Simulation summary

- In3GaSe3S (space group Cm): r2SCAN+D3(BJ) electron effective mass 0.14 electron masses